PET-MAD-S 1.6 (machine-learned potential) gives YS2 (space group P21/c) a lowest optical phonon frequency at Γ (imaginary shown as negative) of 84.66 1/cm.